[SevenNet-0 (machine-learned potential)] SiCO2Cl [No. 12]: G_VRH = 3.05 GPa, E_VRH = 8.03 GPa, ν_VRH = 0.316, polycrystalline longitudinal sound velocity = 2.630 km s⁻¹, v_t (polycrystal) = 1.365 km s⁻¹, Debye characteristic temperature from elastic data = 162.8 K
[PET-OMat-S (machine-learned potential)] Mg4Rb2KCsP4 [No. 107]: G_VRH = 17.46 GPa, E_VRH = 41.48 GPa, elastic stiffness constant C11 = 66.06 GPa, elastic stiffness constant C12 = 9.01 GPa, elastic stiffness constant C13 = 11.94 GPa, elastic stiffness constant C33 = 23.11 GPa
[SevenNet-l3i5 (machine-learned potential)] Cu2TlAlSe4 [I-4]: G_VRH = 17.55 GPa, E_VRH = 47.75 GPa, elastic stiffness constant C11 = 71.73 GPa, elastic stiffness constant C12 = 48.73 GPa, elastic stiffness constant C13 = 49.66 GPa, elastic stiffness constant C33 = 75.13 GPa
[PET-OMat-S (machine-learned potential)] ZrHfWO6 [No. 149]: G_VRH = 47.62 GPa, E_VRH = 131.9 GPa, elastic stiffness constant C11 = 327.6 GPa, elastic stiffness constant C12 = 210.7 GPa, elastic stiffness constant C13 = 131.6 GPa, elastic stiffness constant C33 = 210.4 GPa
[AM05] Ga2AgNaTe4 [No. 82]: G_VRH = 10.07 GPa, E_VRH = 27.44 GPa, maximum phonon frequency at Γ (simulation cell) = 202.8 1/cm, ν_VRH = 0.362, polycrystalline longitudinal sound velocity = 3.063 km s⁻¹, v_t (polycrystal) = 1.426 km s⁻¹
[PET-MAD-S 1.6 (machine-learned potential)] NbTa3N4 [No. 187]: G_VRH = 221.0 GPa, E_VRH = 521.3 GPa, elastic stiffness constant C11 = 547.7 GPa, elastic stiffness constant C12 = 141.6 GPa, elastic stiffness constant C13 = 89.18 GPa, elastic stiffness constant C33 = 712.6 GPa
[PET-MAD-S 1.6 (machine-learned potential)] CaLi2SiS4 [No. 121]: G_VRH = 24.33 GPa, E_VRH = 62.20 GPa, elastic stiffness constant C11 = 91.07 GPa, elastic stiffness constant C12 = 16.54 GPa, elastic stiffness constant C13 = 37.25 GPa, elastic stiffness constant C33 = 58.23 GPa
[PET-OMat-S (machine-learned potential)] CsVS2 [C2/c]: G_VRH = 6.09 GPa, E_VRH = 16.15 GPa, ν_VRH = 0.326, polycrystalline longitudinal sound velocity = 2.695 km s⁻¹, v_t (polycrystal) = 1.369 km s⁻¹, Debye characteristic temperature from elastic data = 144.3 K
[PET-MAD-S 1.6 (machine-learned potential)] Cs5F4Cl [No. 12]: G_VRH = 9.13 GPa, E_VRH = 23.71 GPa, ν_VRH = 0.298, polycrystalline longitudinal sound velocity = 2.713 km s⁻¹, v_t (polycrystal) = 1.456 km s⁻¹, Debye characteristic temperature from elastic data = 155.9 K
[PET-MAD-S 1.6 (machine-learned potential)] BeCdSSe [No. 156]: G_VRH = 25.87 GPa, E_VRH = 68.37 GPa, elastic stiffness constant C11 = 92.86 GPa, elastic stiffness constant C12 = 43.39 GPa, elastic stiffness constant C13 = 40.00 GPa, elastic stiffness constant C33 = 153.2 GPa
[MACE-MPA-0 (machine-learned potential)] Al2Co5FeV4 [No. 139] (remark: doubtful: it relaxed to a cell whose proportions differ from the given one's by over 8%): G_VRH = 68.69 GPa, E_VRH = 183.9 GPa, maximum phonon frequency at Γ (simulation cell) = 384.1 1/cm, ν_VRH = 0.339, polycrystalline longitudinal sound velocity = 6.266 km s⁻¹, v_t (polycrystal) = 3.095 km s⁻¹
[DFT (PBEsol)] AgSr2O2Cl [No. 166]: G_VRH = 18.46 GPa, E_VRH = 49.81 GPa, elastic stiffness constant C11 = 85.34 GPa, elastic stiffness constant C12 = 45.30 GPa, elastic stiffness constant C13 = 36.87 GPa
[SevenNet-l3i5 (machine-learned potential)] Li2KF3 [No. 71]: G_VRH = 23.51 GPa, E_VRH = 59.80 GPa, ν_VRH = 0.272, polycrystalline longitudinal sound velocity = 5.497 km s⁻¹, v_t (polycrystal) = 3.076 km s⁻¹, Debye characteristic temperature from elastic data = 442.2 K
[MACE-MPA-0 (machine-learned potential)] ZrHfGe [No. 129]: G_VRH = 61.80 GPa, E_VRH = 157.0 GPa, elastic stiffness constant C11 = 159.7 GPa, elastic stiffness constant C12 = 105.4 GPa, elastic stiffness constant C13 = 69.17 GPa, elastic stiffness constant C33 = 220.0 GPa
[SevenNet-l3i5 (machine-learned potential)] Al4La3Ge2 [No. 189]: G_VRH = 17.75 GPa, E_VRH = 48.54 GPa, elastic stiffness constant C11 = 68.66 GPa, elastic stiffness constant C12 = 49.55 GPa, elastic stiffness constant C13 = 55.35 GPa, elastic stiffness constant C33 = 107.7 GPa
[MACE-MPA-0 (machine-learned potential)] Ce2FeCo3P4 [C222]: G_VRH = 66.07 GPa, E_VRH = 164.6 GPa, maximum phonon frequency at Γ (simulation cell) = 323.0 1/cm, mixing energy relative to CeFe2P2 and CeCo2P2 in the I4/mmm structure = 1.669 meV/atom, ν_VRH = 0.246, polycrystalline longitudinal sound velocity = 5.133 km s⁻¹